Computed values

Q: What does r2SCAN+rVV10 shifted to the HSE06 gap give for C$_{15}$H$_{14}$O$_3$ (Pc)?
A: The direct-transition absorption onset at α = 1 × 10⁴ cm⁻¹ is 3.05 eV, the calculated absorption onset relative to the band gap is 0.02 eV, the direct-transition absorption onset at α = 10 × 10⁴ cm⁻¹ is 3.06 eV, the linear absorption coefficient (direct transitions, 589 nm) is 0.00 per μm and the theoretical maximum power conversion efficiency of a 0.5 μm thick solar cell from direct absorption is 4.0 %.

Q: What does r2SCAN+rVV10 give for NiInTe2 (I-42d)?
A: The occupied Te 5s band center relative to the Fermi level is -11.91 eV, the tellurium 5p occupation number per atom is 4.3 and the occupied Te 5p band center relative to the Fermi level is -3.64 eV.

Task: estimate the r2SCAN+rVV10 result for SbTeY (P4/nmm).
Answer: shear modulus μ 32.7 GPa, Young's modulus of elasticity 84.3 GPa, Poisson's ratio 0.29, crystal density 6.70 g/cm3, bulk modulus 66.5 GPa and universal anisotropy factor A$_U$ 1.6

Q: What does r2SCAN+rVV10 give for ordered RuI$_{2.5}$Br$_{0.5}$ (Amm2)?
A: The Ru–Br nearest-neighbor distance is 2.50 angstrom and the Ru–I nearest-neighbor distance is 2.64 angstrom.

Q: What does r²SCAN give for AsBiC$_2$Hf$_4$ (P$\bar{6}$m2)?
A: The hafnium 5d occupation number per atom is 3.0, the carbon 2p occupation number per atom is 3.4, the occupied C 2p band center relative to the Fermi level is -3.66 eV, the bismuth 6s occupation number per atom is 1.7, the occupied Bi 6s band center relative to the Fermi level is -11.81 eV and the bismuth 6p occupation number per atom is 3.4.

Task: estimate the r²SCAN result for Ca$_2$GaRh (P2$_1$/m).
Answer: density of electronic states at ε$_F$ 0.51 per eV per atom

Q: What does HSE give for ILaPo (Pmmn)?
A: The calculated bandgap is 2.19 eV.

Task: estimate the r²SCAN result for AuPdPt (P3m1).
Answer: mean Bader atomic volume of palladium 14.8 Å^3, mean Bader atomic volume of platinum 16.5 Å^3 and mean Bader atomic volume of gold 16.4 Å^3